Relaxed structures from a DFT study of Pt on Al's site in Al7BN8 (Cm)

They can include metastable forms and reference structures, such as a clean host or a free molecule. Learned potentials proposed many of the starting structures, and made any amorphous part.

A periodic cell (Al41B6N48Pt, charge +1), relaxed in DD-RSH-CAM:
96
Lattice="9.7657 0 0.0055 4.8829 -9.1373 0.0027 -0.0177 0 -10.5579" pbc="T T T"
Al 4.915 -9.093 -10.532
N 7.972 -9.11 -10.513
Al 9.863 -9.132 -10.539
N 12.919 -6.097 -10.53
N 8.013 -3.021 -10.515
Al 9.902 -3.022 -10.535
Al 7.357 -4.593 -9.812
Al 2.549 -4.576 -9.661
N 10.463 -4.57 -9.705
N 5.628 -7.563 -9.609
N 10.207 -7.541 -9.613
Al 12.224 -7.547 -9.625
N 5.493 -4.514 -9.643
Al 2.449 -1.459 -9.603
N 5.478 -1.516 -9.62
Al 7.355 -1.54 -9.63
N 10.334 -1.473 -9.606
Pt 7.724 -7.346 -9.485
N 8.105 -5.371 -8.33
Al 9.869 -4.751 -7.974
Al 5.001 -4.595 -7.851
Al 4.901 -1.498 -7.856
Al 9.831 -7.659 -7.758
Al 4.997 -7.632 -7.839
N 12.828 -7.503 -7.81
N 3.07 -4.721 -7.789
Al 9.815 -1.587 -7.83
N 2.999 -1.484 -7.766
N 7.868 -1.651 -7.727
N 7.938 -8 -7.538
N 10.332 -3.172 -7.051
Al 7.365 -6.298 -6.959
N 5.549 -6.11 -6.973
N 10.658 -6.145 -6.995
B 12.25 -6.097 -6.971
Al 2.442 -3.121 -6.981
N 5.728 -2.991 -6.974
N 0.792 -0.067 -6.988
N 5.557 -0.036 -6.963
Al 12.267 -9.081 -6.943
B 2.45 -0.118 -6.925
B 7.173 -2.61 -6.76
N 12.754 -6.093 -5.386
N 7.818 -2.965 -5.43
Al 4.874 -6.095 -5.266
N 8.02 -6.074 -5.273
Al 9.903 -6.088 -5.257
N 3.09 -3.053 -5.254
Al 9.745 -3.055 -5.305
N 2.963 -0.067 -5.335
Al 4.859 -0.016 -5.25
N 12.889 -9.12 -5.226
Al 4.954 -3.035 -5.22
Al 0.117 -0.011 -5.239
N 5.498 -7.595 -4.365
Al 7.379 -7.596 -4.381
N 10.374 -7.642 -4.365
N 5.476 -4.58 -4.373
Al 7.344 -4.576 -4.42
Al 2.485 -4.54 -4.356
N 10.371 -4.534 -4.379
Al 12.251 -7.631 -4.348
Al 2.463 -1.581 -4.323
N 10.345 -1.57 -4.349
N 5.486 -1.501 -4.325
Al 7.36 -1.431 -4.295
Al 4.951 -7.612 -2.591
Al 9.842 -7.584 -2.593
N 7.924 -7.475 -2.575
N 7.922 -4.623 -2.621
Al 4.958 -4.53 -2.587
Al 9.842 -4.549 -2.607
Al 4.944 -1.518 -2.552
Al 9.839 -1.49 -2.56
N 12.802 -7.736 -2.507
N 3.045 -4.413 -2.515
N 3.026 -1.63 -2.483
N 7.921 -1.353 -2.479
N 5.698 -6.072 -1.785
B 7.351 -6.066 -1.849
N 10.463 -6.07 -1.769
N 5.537 -9.108 -1.704
Al 7.367 -9.079 -1.697
N 10.591 -9.11 -1.716
B 12.228 -9.103 -1.709
Al 12.294 -6.071 -1.707
B 2.458 -3.007 -1.706
N 5.554 -3.027 -1.705
Al 7.392 -3.022 -1.707
N 10.593 -3.021 -1.733
N 7.91 -5.952 -0.451
N 12.753 -9.093 -0.069
Al 9.785 -5.998 -0.086
N 2.995 -2.996 -0.115
Al 5.061 -6.068 -0.007
Al 4.884 -3.012 0.002

A periodic cell (Al41B6N48Pt, net moment 1 μB), relaxed in DD-RSH-CAM with forces of up to 0.18 eV/Å left:
96
Lattice="9.7657 0 0.0055 4.8829 -9.1373 0.0027 -0.0177 0 -10.5579" pbc="T T T"
Al 4.885 -9.111 -10.542
N 8.007 -9.074 -10.493
Al 9.887 -9.101 -10.519
N 12.909 -6.063 -10.549
N 8.016 -3.021 -10.518
Al 9.906 -3.03 -10.533
Al 7.365 -4.599 -9.818
Al 2.539 -4.568 -9.666
N 10.456 -4.577 -9.703
N 5.396 -7.603 -9.619
N 10.399 -7.56 -9.621
Al 12.298 -7.55 -9.634
N 5.497 -4.519 -9.648
N 5.479 -1.522 -9.62
Al 7.351 -1.542 -9.64
N 10.344 -1.482 -9.611
Al 2.464 -1.424 -9.613
Pt 7.691 -7.263 -9.438
N 8.097 -5.319 -8.301
Al 9.867 -4.744 -7.971
Al 5.009 -4.599 -7.858
Al 4.904 -1.493 -7.86
Al 9.847 -7.657 -7.815
Al 4.975 -7.629 -7.845
N 12.82 -7.486 -7.772
N 3.076 -4.713 -7.794
Al 9.829 -1.576 -7.835
N 3.004 -1.476 -7.766
N 7.874 -1.641 -7.73
N 7.958 -7.988 -7.526
Al 7.374 -6.3 -6.959
N 5.553 -6.111 -6.971
N 10.653 -6.142 -6.996
B 12.246 -6.113 -6.975
N 10.339 -3.163 -7.05
Al 2.448 -3.114 -6.985
N 5.731 -2.987 -6.975
N 0.8 -0.058 -6.985
N 5.557 -0.032 -6.967
Al 12.262 -9.071 -6.938
B 2.459 -0.101 -6.92
B 7.178 -2.605 -6.764
N 12.755 -6.091 -5.374
N 7.822 -2.963 -5.432
Al 4.876 -6.095 -5.268
N 8.019 -6.073 -5.265
Al 9.902 -6.091 -5.264
Al 9.751 -3.052 -5.307
N 3.092 -3.05 -5.254
N 2.967 -0.063 -5.322
Al 4.86 -0.01 -5.258
N 12.892 -9.12 -5.221
Al 4.955 -3.033 -5.222
Al 0.123 -0.008 -5.239
N 5.498 -7.593 -4.359
Al 7.379 -7.592 -4.372
N 10.376 -7.641 -4.364
N 5.478 -4.577 -4.372
Al 7.346 -4.577 -4.418
Al 2.483 -4.539 -4.357
N 10.369 -4.534 -4.38
Al 12.255 -7.63 -4.342
Al 2.467 -1.577 -4.317
N 10.349 -1.569 -4.349
N 5.485 -1.499 -4.327
Al 7.359 -1.431 -4.296
Al 4.961 -7.615 -2.579
Al 9.844 -7.588 -2.589
N 7.929 -7.474 -2.57
N 7.924 -4.613 -2.625
Al 9.84 -4.556 -2.602
Al 4.961 -4.534 -2.582
Al 9.846 -1.494 -2.559
N 12.809 -7.735 -2.505
N 3.048 -4.411 -2.522
N 3.028 -1.628 -2.481
Al 4.944 -1.514 -2.548
N 7.926 -1.36 -2.49
N 5.706 -6.071 -1.778
B 7.359 -6.06 -1.837
N 10.461 -6.074 -1.769
N 5.55 -9.118 -1.706
Al 7.383 -9.068 -1.66
N 10.593 -9.115 -1.721
B 12.227 -9.112 -1.695
Al 12.288 -6.068 -1.707
B 2.462 -3.005 -1.703
N 5.556 -3.027 -1.707
Al 7.396 -3.021 -1.706
N 10.596 -3.026 -1.734
N 7.931 -5.941 -0.451
N 12.754 -9.125 -0.1
Al 9.805 -6.052 -0.057
N 2.997 -2.987 -0.118
Al 5.04 -6.083 0.001
Al 4.885 -3.014 0.002

A periodic cell (Al41B6N48Pt, charge -1), relaxed in DD-RSH-CAM with forces of up to 0.18 eV/Å left:
96
Lattice="9.7657 0 0.0055 4.8829 -9.1373 0.0027 -0.0177 0 -10.5579" pbc="T T T"
Al 9.928 -9.08 -10.508
N 8.033 -9.036 -10.475
Al 4.997 -6.106 -10.549
N 8.012 -3.033 -10.523
Al 9.901 -3.049 -10.531
Al 7.367 -4.612 -9.822
Al 2.523 -4.558 -9.669
N 10.445 -4.587 -9.696
N 5.498 -4.533 -9.654
Al 7.333 -1.56 -9.657
N 4.989 -7.658 -9.623
N 10.581 -7.593 -9.632
Al 12.509 -7.56 -9.649
N 5.469 -1.539 -9.623
N 10.35 -1.496 -9.621
Al 2.473 -1.395 -9.62
Pt 7.784 -7.19 -9.398
N 8.087 -5.274 -8.272
Al 9.861 -4.737 -7.965
Al 9.876 -7.653 -7.878
Al 5.007 -4.603 -7.866
Al 4.9 -1.49 -7.865
Al 4.95 -7.627 -7.837
N 3.078 -4.697 -7.8
Al 9.834 -1.567 -7.846
N 3.004 -1.466 -7.768
N 12.804 -7.458 -7.689
N 7.874 -1.632 -7.739
N 7.983 -7.972 -7.504
Al 7.374 -6.302 -6.96
N 5.551 -6.109 -6.969
N 10.64 -6.136 -6.994
B 12.232 -6.142 -6.965
N 10.339 -3.152 -7.05
Al 2.448 -3.106 -6.994
N 5.729 -2.985 -6.978
N 0.802 -0.052 -6.985
N 5.552 -0.033 -6.974
Al 12.25 -9.062 -6.93
B 2.466 -0.082 -6.923
B 7.176 -2.604 -6.775
N 7.819 -2.965 -5.442
Al 4.867 -6.097 -5.267
N 8.008 -6.073 -5.257
Al 9.89 -6.097 -5.27
N 12.747 -6.084 -5.349
Al 9.748 -3.054 -5.31
N 3.085 -3.047 -5.258
N 2.962 -0.062 -5.316
Al 4.852 -0.005 -5.273
N 12.888 -9.127 -5.214
Al 4.948 -3.036 -5.227
Al 0.12 -0.009 -5.242
N 5.493 -7.595 -4.357
Al 7.373 -7.593 -4.368
N 10.372 -7.644 -4.368
N 5.474 -4.578 -4.372
Al 7.342 -4.577 -4.419
Al 2.473 -4.535 -4.356
N 10.357 -4.537 -4.38
N 10.349 -1.573 -4.355
Al 12.252 -7.632 -4.334
Al 2.466 -1.574 -4.316
N 5.475 -1.502 -4.335
Al 7.349 -1.44 -4.304
Al 4.958 -7.622 -2.572
Al 9.839 -7.597 -2.59
N 7.926 -7.479 -2.569
N 7.917 -4.615 -2.63
Al 9.829 -4.571 -2.594
Al 4.956 -4.547 -2.578
Al 4.934 -1.521 -2.551
Al 9.843 -1.505 -2.567
N 12.81 -7.74 -2.508
N 3.043 -4.404 -2.533
N 3.022 -1.627 -2.48
N 7.923 -1.39 -2.514
N 5.712 -6.082 -1.768
B 7.365 -6.065 -1.821
N 10.452 -6.086 -1.771
N 5.555 -9.132 -1.712
N 10.58 -9.13 -1.738
Al 12.275 -6.065 -1.719
B 2.457 -3.002 -1.701
N 5.549 -3.035 -1.711
Al 7.391 -3.033 -1.709
N 10.589 -3.035 -1.736
B 7.329 -0.011 -1.692
Al 7.392 -9.06 -1.635
N 7.961 -5.923 -0.452
N 7.841 -0.065 -0.174
N 2.99 -2.972 -0.123
Al 9.839 -6.114 -0.02
N 12.91 -5.996 -0.033
Al 4.876 -3.026 0.001
Al 9.732 -0.022 -0.008

A periodic cell (Al41B6N48Pt, charge -2, net moment 1 μB), relaxed in DD-RSH-CAM with forces of up to 0.17 eV/Å left:
96
Lattice="9.7657 0 0.0055 4.8829 -9.1373 0.0027 -0.0177 0 -10.5579" pbc="T T T"
Al 4.896 -9.125 -10.546
Al 5.012 -6.08 -10.537
N 12.877 -6.072 -10.541
Al 4.856 -3.029 -10.544
N 8.001 -3.039 -10.515
Al 9.872 -3.044 -10.518
Al 5 -0.002 -10.532
N 5.329 -7.615 -9.619
N 10.404 -7.595 -9.628
Al 12.296 -7.577 -9.635
Al 2.469 -4.601 -9.648
Al 7.364 -4.599 -9.627
N 10.352 -4.597 -9.628
N 5.465 -4.525 -9.634
Al 7.379 -1.553 -9.637
N 5.51 -1.547 -9.62
N 10.375 -1.496 -9.625
Al 2.498 -1.441 -9.643
Pt 7.538 -7.197 -9.387
Al 4.951 -4.585 -7.857
Al 9.805 -4.556 -7.853
Al 4.952 -1.517 -7.852
Al 9.813 -7.653 -7.838
Al 4.966 -7.601 -7.841
N 12.788 -7.48 -7.76
N 3.021 -4.712 -7.794
N 7.928 -1.621 -7.792
Al 9.844 -1.528 -7.847
N 3.041 -1.439 -7.782
N 7.901 -4.343 -7.749
N 7.954 -7.889 -7.469
Al 7.375 -6.109 -7.066
Al 12.267 -9.133 -6.963
N 5.525 -6.082 -6.974
N 10.571 -6.093 -7.01
B 12.206 -6.099 -6.997
Al 2.493 -3.062 -6.982
N 5.694 -3.041 -7.004
B 7.35 -3.037 -6.999
N 10.42 -3.05 -6.986
N 0.812 -0.015 -6.981
N 5.555 -0.022 -6.972
B 2.467 -0.025 -6.908
N 12.736 -6.094 -5.386
N 7.855 -3.016 -5.398
Al 4.872 -6.089 -5.274
N 7.995 -6.069 -5.28
Al 9.864 -6.092 -5.264
N 3.119 -3.061 -5.251
Al 4.996 -3.038 -5.257
Al 9.75 -3.046 -5.275
N 2.97 -0.061 -5.311
Al 4.865 -0.012 -5.267
N 12.892 -9.136 -5.231
Al 0.12 -0.007 -5.241
N 5.489 -7.589 -4.36
Al 7.375 -7.577 -4.391
N 10.37 -7.638 -4.363
Al 12.25 -7.644 -4.357
N 5.477 -4.582 -4.363
Al 7.359 -4.58 -4.416
Al 2.485 -4.546 -4.365
N 10.375 -4.546 -4.363
Al 2.476 -1.59 -4.33
N 10.359 -1.56 -4.336
N 5.49 -1.504 -4.337
Al 7.369 -1.487 -4.348
Al 4.966 -7.617 -2.576
Al 9.831 -7.6 -2.58
N 7.922 -7.479 -2.567
N 7.913 -4.631 -2.614
Al 9.827 -4.577 -2.585
Al 4.948 -4.542 -2.581
Al 4.94 -1.527 -2.556
Al 9.839 -1.507 -2.555
N 12.811 -7.739 -2.519
N 3.034 -4.443 -2.526
N 3.021 -1.676 -2.517
N 7.922 -1.388 -2.507
N 5.691 -6.07 -1.764
B 7.346 -6.02 -1.794
N 5.552 -9.128 -1.716
Al 7.397 -9.108 -1.676
N 10.611 -9.129 -1.738
N 10.438 -6.09 -1.733
Al 12.269 -6.09 -1.699
B 2.455 -3.034 -1.702
N 5.541 -3.038 -1.705
Al 7.384 -3.047 -1.684
N 10.582 -3.047 -1.722
B 7.346 -0.001 -1.715
N 7.9 -5.871 -0.402
N 2.973 -3.058 -0.116
N 7.881 -0.003 -0.128
Al 9.739 -6.095 -0.013
N 3.216 -0.101 -0.049

A periodic cell (Al41B6N48Pt, charge -3), relaxed in DD-RSH-CAM:
96
Lattice="9.7657 0 0.0055 4.8829 -9.1373 0.0027 -0.0177 0 -10.5579" pbc="T T T"
Al 9.725 -6.167 -10.506
Al 5.012 -6.116 -10.524
Al 4.855 -3.057 -10.542
N 7.999 -3.068 -10.511
Al 9.87 -3.076 -10.516
Al 5.04 -0.002 -10.522
N 5.009 -7.688 -9.623
N 10.567 -7.646 -9.64
Al 12.48 -7.602 -9.647
Al 2.463 -4.608 -9.649
Al 7.384 -4.637 -9.61
N 10.355 -4.612 -9.621
N 5.477 -4.55 -9.633
N 5.501 -1.578 -9.622
Al 7.365 -1.58 -9.646
N 10.384 -1.523 -9.633
Al 2.507 -1.437 -9.648
Pt 7.65 -7.124 -9.344
Al 9.808 -7.64 -7.908
Al 4.954 -4.593 -7.86
Al 9.792 -4.572 -7.855
Al 4.948 -1.52 -7.854
Al 9.842 -1.533 -7.856
Al 4.96 -7.609 -7.835
N 3.028 -4.71 -7.796
N 7.928 -1.599 -7.802
N 3.038 -1.452 -7.786
N 12.786 -7.458 -7.694
N 7.894 -4.308 -7.723
N 7.962 -7.899 -7.45
Al 7.392 -6.109 -7.085
Al 12.252 -9.119 -6.963
N 5.534 -6.087 -6.974
N 10.569 -6.099 -7.009
B 12.201 -6.131 -6.992
Al 2.488 -3.072 -6.988
N 10.415 -3.057 -6.987
N 5.687 -3.042 -6.999
B 7.345 -3.037 -6.989
N 0.81 -0.026 -6.981
N 5.544 -0.019 -6.986
B 2.462 -0.021 -6.914
N 12.735 -6.097 -5.362
N 7.851 -3.018 -5.391
Al 4.869 -6.099 -5.277
N 7.99 -6.075 -5.282
Al 9.86 -6.106 -5.271
N 3.11 -3.069 -5.251
Al 9.746 -3.06 -5.277
Al 4.987 -3.048 -5.258
N 2.964 -0.072 -5.31
Al 4.857 -0.012 -5.284
Al 0.113 -0.019 -5.245
N 8.001 -0.009 -5.229
N 5.487 -7.601 -4.362
Al 7.374 -7.588 -4.396
N 10.367 -7.648 -4.363
Al 2.476 -4.554 -4.36
N 5.473 -4.591 -4.36
Al 7.355 -4.589 -4.417
N 10.365 -4.56 -4.357
Al 7.357 -1.498 -4.351
Al 12.248 -7.651 -4.35
Al 2.473 -1.596 -4.328
N 10.357 -1.572 -4.34
N 5.476 -1.511 -4.343
Al 4.962 -7.636 -2.575
Al 9.83 -7.619 -2.577
N 7.921 -7.503 -2.576
Al 4.942 -4.566 -2.576
N 7.906 -4.65 -2.618
Al 9.817 -4.608 -2.57
Al 4.934 -1.547 -2.557
Al 9.836 -1.531 -2.561
N 12.813 -7.749 -2.523
N 3.028 -4.449 -2.53
N 3.018 -1.687 -2.513
N 7.918 -1.427 -2.525
N 5.692 -6.095 -1.76
B 7.344 -6.039 -1.782
N 5.719 -0.021 -1.756
Al 7.404 -9.113 -1.662
N 10.426 -6.116 -1.718
Al 12.254 -6.102 -1.699
N 5.538 -3.06 -1.706
Al 7.383 -3.076 -1.681
N 10.578 -3.068 -1.723
B 2.454 -3.048 -1.7
B 7.335 -0.054 -1.705
N 0.674 -0.015 -1.728
N 7.915 -5.874 -0.417
N 7.862 -0.088 -0.195
N 2.973 -3.058 -0.122
N 12.897 -6.035 -0.012
N 3.234 -0.075 -0.03
Al 9.754 -0.049 -0.012

A periodic cell (Al41B6N48Pt, charge +3), relaxed in DD-RSH-CAM with forces of up to 0.33 eV/Å left:
96
Lattice="9.7657 0 0.0055 4.8829 -9.1373 0.0027 -0.0177 0 -10.5579" pbc="T T T"
Al 4.869 -3.016 -10.554
N 7.944 -9.106 -10.485
Al 9.856 -9.118 -10.532
N 12.925 -6.082 -10.549
N 8.022 -3.081 -10.505
Al 9.91 -3.042 -10.542
Al 12.271 -7.656 -9.887
Al 7.356 -4.642 -9.768
N 5.502 -7.57 -9.667
N 10.332 -7.55 -9.659
N 10.428 -4.585 -9.668
Al 7.363 -1.575 -9.674
Al 2.515 -4.59 -9.641
N 5.485 -4.516 -9.627
Al 2.464 -1.471 -9.6
N 5.488 -1.51 -9.627
N 10.357 -1.481 -9.624
Pt 7.528 -7.431 -9.413
N 8.045 -5.472 -8.256
N 12.672 -7.831 -8.077
Al 9.784 -4.704 -7.954
Al 4.724 -7.507 -7.946
Al 10.75 -7.515 -7.869
Al 9.81 -1.561 -7.888
Al 4.992 -1.469 -7.862
Al 4.995 -4.523 -7.84
N 3.055 -4.642 -7.717
N 7.881 -1.743 -7.743
N 3.09 -1.46 -7.709
N 6.963 -8.31 -7.436
N 5.569 -8.982 -7.116
N 10.347 -3.098 -7.05
N 10.429 -9.086 -6.981
N 5.394 -6.076 -7
N 5.741 -2.974 -6.955
Al 7.418 -0.106 -6.964
Al 7.187 -6.375 -6.937
N 10.732 -5.951 -6.917
Al 2.443 -3.043 -6.928
B 2.762 -0.288 -6.809
B 12.173 -5.613 -6.713
B 7.198 -2.67 -6.745
N 12.743 -5.984 -5.355
N 7.839 -2.989 -5.418
N 12.907 -9.105 -5.259
N 7.992 -6.119 -5.317
Al 4.865 -6.042 -5.253
Al 9.755 -3.023 -5.3
N 3.054 -0.097 -5.348
Al 5.013 -9.083 -5.248
Al 9.832 -9.125 -5.237
Al 9.862 -6.068 -5.234
N 3.101 -3.034 -5.22
Al 4.971 -3.019 -5.2
N 5.515 -7.557 -4.387
Al 7.391 -7.598 -4.365
N 10.386 -7.607 -4.365
Al 12.254 -7.604 -4.364
N 5.501 -4.561 -4.363
Al 7.364 -4.603 -4.399
N 10.344 -4.508 -4.36
N 10.383 -1.516 -4.393
Al 2.46 -4.47 -4.273
Al 2.496 -1.578 -4.283
N 5.518 -1.484 -4.329
Al 7.384 -1.441 -4.304
Al 4.96 -7.608 -2.602
Al 9.866 -7.589 -2.58
N 7.942 -7.497 -2.568
N 7.927 -4.686 -2.576
Al 9.835 -4.558 -2.579
Al 4.982 -4.526 -2.579
Al 9.854 -1.494 -2.587
N 12.818 -7.715 -2.546
N 3.059 -4.388 -2.486
N 3.048 -1.634 -2.461
Al 4.97 -1.521 -2.547
N 7.938 -1.393 -2.516
N 5.722 -6.079 -1.789
B 7.355 -6.119 -1.816
N 5.558 -9.114 -1.747
Al 7.38 -9.092 -1.692
N 10.598 -9.122 -1.72
N 10.463 -6.071 -1.748
Al 12.295 -6.054 -1.729
Al 7.404 -3.056 -1.703
B 2.467 -3.009 -1.697
N 5.569 -3.03 -1.695
N 10.603 -3.02 -1.738
B 7.365 -0.037 -1.738
N 7.91 -6.063 -0.354
N 7.905 -0.056 -0.219
Al 9.794 -6.042 -0.052
N 2.996 -3.007 -0.073
Al 5.045 -6.034 -0.047
Al 0.053 0.001 -0.041

A periodic cell (Al41B6N48Pt, charge -1, net moment 2 μB), relaxed in DD-RSH-CAM with forces of up to 0.13 eV/Å left:
96
Lattice="9.7657 0 0.0055 4.8829 -9.1373 0.0027 -0.0177 0 -10.5579" pbc="T T T"
N 8.007 -3.024 -10.547
Al 9.882 -3.039 -10.535
Al 5.029 0 -10.544
Al 2.468 -4.597 -9.657
N 5.476 -4.54 -9.652
Al 7.362 -4.539 -9.685
Al 7.371 -1.552 -9.654
N 5.314 -7.629 -9.637
N 10.386 -7.588 -9.635
Al 12.288 -7.572 -9.646
N 10.352 -4.596 -9.645
N 5.497 -1.552 -9.637
N 10.369 -1.492 -9.634
Al 2.483 -1.448 -9.627
Pt 7.522 -7.371 -9.487
Al 4.95 -7.623 -7.851
Al 4.952 -4.601 -7.872
Al 9.82 -4.572 -7.868
Al 4.951 -1.53 -7.862
Al 9.839 -1.541 -7.855
Al 9.83 -7.663 -7.837
N 12.781 -7.493 -7.775
N 3.025 -4.719 -7.806
N 7.903 -4.43 -7.802
N 7.92 -1.655 -7.81
N 3.039 -1.434 -7.784
N 7.95 -7.882 -7.512
N 5.534 -6.104 -6.996
Al 7.375 -6.126 -6.989
N 10.572 -6.103 -7.018
B 12.207 -6.108 -7.004
Al 2.492 -3.068 -6.986
N 5.699 -3.062 -7.024
B 7.336 -3.061 -7.017
N 10.418 -3.064 -7.002
N 0.812 -0.024 -6.993
N 5.553 -0.037 -6.984
Al 7.382 -0.015 -6.979
B 2.463 -0.027 -6.912
N 12.736 -6.101 -5.401
N 7.855 -3.043 -5.427
Al 4.869 -6.101 -5.286
N 8.005 -6.086 -5.257
Al 9.879 -6.099 -5.264
N 3.121 -3.061 -5.258
Al 4.998 -3.051 -5.271
Al 9.753 -3.056 -5.289
N 2.969 -0.056 -5.325
Al 0.121 -0.015 -5.251
Al 4.866 -0.021 -5.276
N 8.011 -0.009 -5.252
Al 12.252 -7.655 -4.372
N 5.488 -7.597 -4.367
Al 7.372 -7.589 -4.376
N 10.372 -7.649 -4.372
N 5.478 -4.594 -4.377
Al 7.359 -4.589 -4.409
N 10.378 -4.551 -4.372
Al 2.488 -4.549 -4.374
N 5.491 -1.516 -4.355
Al 7.37 -1.498 -4.373
Al 2.478 -1.59 -4.338
N 10.361 -1.568 -4.348
Al 4.958 -7.619 -2.587
Al 9.833 -7.601 -2.594
N 7.922 -7.475 -2.556
N 7.915 -4.635 -2.607
Al 9.832 -4.574 -2.597
Al 4.947 -4.544 -2.595
Al 4.946 -1.531 -2.576
Al 9.836 -1.507 -2.571
N 12.804 -7.742 -2.529
N 3.035 -4.435 -2.532
N 3.026 -1.658 -2.508
N 7.919 -1.384 -2.529
N 10.6 -9.133 -1.751
N 5.693 -6.072 -1.774
B 7.344 -6.017 -1.795
N 5.546 -9.129 -1.723
Al 7.384 -9.096 -1.692
B 12.223 -9.136 -1.731
N 10.436 -6.09 -1.747
Al 12.267 -6.086 -1.714
B 2.453 -3.029 -1.712
N 5.54 -3.04 -1.719
Al 7.381 -3.034 -1.714
N 10.586 -3.044 -1.735
N 7.894 -5.901 -0.38
N 2.973 -3.037 -0.12
N 7.859 -0.004 -0.14
Al 4.884 -9.135 -0.006
Al 5.016 -6.088 -0.002
Al 9.753 -6.088 -0.034
N 12.889 -6.069 0.006
Al 4.873 -3.038 -0.003
N 3.197 -0.05 -0.021
